Mo3CrCN3 in Pm, at 6 GPa | PBE | D(E) averaged from about 0.2 eV below to about 0.2 eV above EF: 0.542 states/eV per atom
ReSSe in P-6m2 | PBE | D(E) averaged from about 0.2 eV below to about 0.2 eV above EF: 0.853 states/eV per atom
ordered Hf0.5Zr0.5N in P-6m2 | SCAN | D(E) averaged from about 0.2 eV below to about 0.2 eV above EF: 0.242 states/eV per atom
TaW in P4/mmm | PBE | D(E) averaged from about 0.2 eV below to about 0.2 eV above EF: 0.728 states/eV per atom | mean magnitude of the group velocity on the Fermi surface: 6.550 10⁵ m/s
FeNbTe2Se2 in P-6m2 | LDA (VWN) | D(E) averaged from about 0.2 eV below to about 0.2 eV above EF: 0.936 states/eV per atom | near-EF spin polarization: -12.99 % | maximum atom-resolved spin moment: 1.858 Bohr magnetons
Ag3Cu3Sn2 in R3m | PBEsol | D(E) averaged from about 0.2 eV below to about 0.2 eV above EF: 0.234 states/eV per atom
MoCrS6 in Fm-3m | LDA | D(E) averaged from about 0.2 eV below to about 0.2 eV above EF: 0.886 states/eV per atom | near-EF spin polarization: 16.76 % | maximum atom-resolved spin moment: 0.894 Bohr magnetons
WReS4, freestanding sheet, biaxial strain ε∥ = +0.5% | PBE | D(E) averaged from about 0.2 eV below to about 0.2 eV above EF: 0.544 states/eV per atom | strain energy per atom: 0.413 meV/atom | mean normal membrane stress (tension positive): 0.487 N/m